Formula, Symmetry, Case, Method, Remark, Result
aluminium nitride, -, "Hf_Al-Ti_Al complex, charge +1, spin 1/2, about Cs symmetry, nucleus: Al with 4 N at 1.87 to 1.90 Å, 3.17 Å from the atom with the most spin, mean of 2 alike", PBEsol on HSE06 geometries, -, ²⁷Al quadrupolar coupling constant 1.98 MHz; spin density integrated over the atom's Voronoi cell 0.004 electrons
amorphous oxide with a metal composition of In:Ga:Zn = 2:3:1, -, "O atom (bonded to 1 In and 2 Ga at 1.85 to 2.20 Å), quenched, defect-free, sample ID 4", HSE06 on r2SCAN geometries, such values missed their lab check; a learned potential made the glass, nuclear quadrupole coupling constant C_Q of ¹⁷O -4.98 MHz
hafnium zirconate, P-1, "Cr_i defect, ordered phase of the alloy, optimal growth conditions for incorporation, Cr chemical potential 0 eV relative to its elemental reference", r2SCAN with HSE06 band edges, a lower state may be missing; an unsure finite-size correction; not checked against measurements, formation energy at the VBM for charge state +5 -8.03 eV; formation energy at the VBM for charge state +4 -7.68 eV; formation energy at the VBM for charge state +3 -6.73 eV
Ta(110) (clean surface), -, "N atom (bonded to 2 C and Hf) of intact adsorbed HfCp(NMe2)3, surface coverage 0.81 nm⁻²", r2SCAN ΔSCF on r2SCAN+rVV10 geometries, "its lab check passed, but had no case like this; partly dissociated, with a bond stretched by over 18%; the hole is probably overscreened in this small cell; a charge-transfer final state, so the main line may lie higher", "N 1s core-level binding energy (CLBE, Fermi-level reference, aligned to one measured peak) 398.24 eV"
ZrSiO4, I41/amd, "La on Zr's site next to N on O's site, in its lowest form at each charge", HSE06, the pair may not be bound; not checked against measurements, "minimum eigenvalue of the elastic dipole tensor P(q = -2), electron chemical potential at the VBM (positive for a defect that expands the host) 28.8 eV; intermediate principal value of the elastic dipole tensor (positive = expansive) for charge state -2, Fermi level at the VBM 28.9 eV; largest elastic dipole eigenvalue at charge -2, Fermi energy at the valence-band maximum (positive if the lattice expands) 35.2 eV"
α-cristobalite SiO2(101) with 4.9 single silanols per nm², -, "reaction O-Al(OiPr)2* + H2O → O-Al(OH)(OiPr)* + iPrOH (co-reactant's ligand exchange; following O-H* + Al(OiPr)3 → O-Al(OiPr)2* + iPrOH; the grafted Al is bonded to one O and one OH of the surface), 1.63 nm² cell", r2SCAN+rVV10, charges from the smooth valence density, q_Bader(reacting Al) at the TS 2.48 e
zinc monoselenide, -, Mn_Zn defect, HSE06, this method missed its lab check, only thermodynamically stable charge state 0.00 e
"attack of aqueous F⁻, accompanied by NH4⁺, that breaks the Si–Si bond of the Si cluster model SiF3-SiH3", -, "associative mechanism, 3 additional explicit waters, preformed etchant complex at 1 mol/L", LC-ωPBE-D3(BJ)/SMD//B3LYP-D4, this method missed its lab check; the change with temperature is unreliable, common logarithm of the transition-state theory (TST) rate per bond per second with 1 molar pre-associated etchant at 80 °C -2.0